{"compound": "Ta2O5", "space_group": "Cmmm", "system": "(001) in-plane biaxial strain of +3%", "method": "PET-OMAD-S (machine-learned potential)", "total energy per atom referenced to zero strain [meV per atom]": 40.10, "half-trace of the in-plane stress tensor (compression negative) [GPa]": 14.48}